Calculated properties

## (1 0 0) monoclinic Au₃Cu₄Rh surface (C2/m, No. 12), 4.0 Å film
DFT-r2SCAN results
density of states within about 0.2 eV of the Fermi level: 0.542 states/eV per atom